Simulation summary

crystal	system	method	remark	result
H2* dissociation to 2 H* on N(CH3)2/Mo(110) at a coverage of 2.7 N(CH3)2/nm²	surface cell area 1.12 nm²	r2SCAN+rVV10//rev-vdW-DF2	the same calculation in rev-vdW-DF2 missed its lab check on clean surfaces' barriers; the top lies below the separated reactants or products	reverse activation barrier from the separately adsorbed products 1.21 eV; energy of the transition state relative to the gas-phase reactant -0.52 eV; energy of the transition state less that on the clean surface, both relative to the gas -0.07 eV
elementary step *N2H4 → 2 *NH2 on Ru(0001) in the presence of 5.9 preadsorbed NH species per nm²	surface cell area 1.02 nm²	rev-vdW-DF2	this method missed its lab check on clean surfaces' barriers; the layer rearranges into a lower form than its reference	reverse activation barrier from the separately adsorbed products 2.02 eV